DFT results

- In4GaAlSb6 (P3m1): DFT (PBEsol) (remark: without LO-TO splitting) highest-frequency Γ mode without LO–TO splitting 304 cm^-1
- zincblende MgTe: DFT (LDA) density 3.881 g/cm3, mean nearest-neighbour distance 2.764 angstrom, unit cell dimension a 6.382 angstrom, mean bond length between the Te site and its 4 nearest neighbours 2.764 angstrom [measured: a = 6.42 Å (zincblende); MgTe (wurtzite, P63mc): density = 3.85 g/cm³]
- HfVTiO6 (P3m1), at 15 GPa: DFT (r2SCAN) electronic density of states near the Fermi level (within about 0.2 eV) 0.246 states/eV per atom, degree of spin polarisation around E_F 100 %, max. atomic spin moment m_s 1.065 Bohr magnetons
- Cu2ScAlO4 (No. 12), using the Cu2InAlO4 cell parameters: PBE+U calculated VBM–CBM gap 1.98 eV
- CdZn5STe5 (No. 156): DFT (LDA) calculated smallest valence-to-conduction band gap at the same k-point 0.287 eV
- AuCuPb4Sn4 (No. 5), (001) in-plane biaxial strain of +2%: PET-OMat-S (machine-learned potential) volume per atom 28.1 Å³ per atom
- Ga5AlN6 (Cm): DFT (PBEsol) ΔH_f -0.77 eV atom⁻¹
- ScZnInO4 (No. 160), uniaxially strained by -0.8% along [11-20]: SevenNet-l3i5+D3(BJ) (machine-learned potential) total energy per atom referenced to zero strain 0.340 meV per atom, axial stress under uniaxial loading (tensile positive) -1.067 GPa
- Al3NP2 (P3m1): revPBE (remark: without LO-TO splitting) highest-frequency Γ mode without LO–TO splitting 644 cm^-1
- WIr3O8 (No. 12), (100) in-plane biaxial strain of +0.75%: DFT (PBEsol) largest O–ligand distance in the first coordination shell 2.047 angstrom
- RePdAgIn (No. 216): DFT (PBE) ΔH_f 0.52 eV atom⁻¹
- Ga2AlBN4 (No. 156), external pressure of 6 GPa: DFT (PBEsol) unit cell dimension a 2.991 angstrom, c 9.840 angstrom, density 5.081 g/cm3, mean nearest-neighbour distance 1.765 angstrom, shortest Al–X distance (X in the first shell) 1.849 angstrom, largest Al–ligand distance in the first coordination shell 1.850 angstrom
- Ba4PbSn5O15 (No. 123), under +4.5% shear between [100] and [001]: DFT (PBE) effective mass of electrons 0.17 m_e
- Ca2FeNbO6 (No. 123): DFT (PBE) (remark: doubtful) net magnetic moment μ 0.31 μ_B/atom
- In5Ga3O12 (No. 1), (001) in-plane biaxial strain of +2%: HSE06@PBE calculated smallest valence-to-conduction band gap at the same k-point 2.444 eV
- TiTaWMo (Cmm2), +1.6% biaxial strain in the (010) plane: PET-OMAD-S (machine-learned potential) total energy per atom referenced to zero strain 5.738 meV per atom, half-trace of the in-plane stress tensor (compression negative) 3.495 GPa
- Al4As3Sb (No. 160), (10-10) in-plane biaxial strain of +3.6%: PET-OMAD-S+D3(BJ) (machine-learned potential) volume per atom 24.7 Å³ per atom
- WMoTe4, free-standing 2D crystal: DFT (PBEsol) harmonic average of the effective mass of holes over crystal directions 0.546 m_e
- CuInCl4 (No. 10), external pressure of 2 GPa: PBE+D3(BJ) calculated smallest valence-to-conduction band gap at the same k-point 0.601 eV
- VWO5 (No. 9): vdW-DF calculated VBM–CBM gap 0.16 eV
- La2GeBr2 (No. 166): DFT (LDA) effective mass of electrons 0.33 m_e
- NbTiV2Si4 (Pmmm): DFT (PBEsol) electronic density of states near the Fermi level (within about 0.2 eV) 0.669 states/eV per atom
- SnGeSSe (No. 6), (001) in-plane biaxial strain of +1%: rev-vdW-DF2 total energy per atom referenced to zero strain 1.100 meV per atom, half-trace of the in-plane stress tensor (compression negative) 0.788 GPa
- HfZrTi2O8 (No. 21), (100) in-plane biaxial strain of -2%: DFT (r2SCAN) unit cell dimension a 5.636 angstrom, unit-cell edge length b 9.912 angstrom, c 5.396 angstrom, density 5.436 g/cm3, mean nearest-neighbour distance 1.974 angstrom, shortest Zr–X distance (X in the first shell) 2.030 angstrom
- antifluorite Mg2Ge (No. 225): WC volume per atom 21.6 Å³ per atom
- Hf2ZrSe6 (No. 162): PET-MAD-S 1.6+D3(BJ) (machine-learned potential) (remark: without LO-TO splitting) highest-frequency Γ mode without LO–TO splitting 234 cm^-1
- Ta5CN4 (No. 166), external pressure of 3 GPa: DFT (r2SCAN) volume per atom 10.7 Å³ per atom
- In2Ga3AlP6 (No. 8), uniaxially strained by +3% along [010]: GFN1-xTB (tight binding) volume per atom 23.5 Å³ per atom
- Li8SiGeO8 (No. 38), uniaxially strained by +1.6% along [010]: DFT (PBEsol) harmonic average of the effective mass of holes over crystal directions 2.633 m_e, total energy per atom referenced to zero strain 0.899 meV per atom, axial stress under uniaxial loading (tensile positive) 2.285 GPa
- GeSc2S2Te2 (No. 8), external pressure of 4 GPa: DFT (r2SCAN) (remark: doubtful: the result may have an error that comes from the set-up or the analysis) mean first-shell distance at the Sc site 2.711 angstrom
- Ti4Nb2CN5 (P-3m1): MACE-MPA-0 (machine-learned potential) volume per atom 10.0 Å³ per atom
- Rb2CaNiF6 (No. 166): DFT (r2SCAN) calculated k-mesh bandgap (can be wider than the actual bandgap, values under 0.1 eV given as 0) 3.24 eV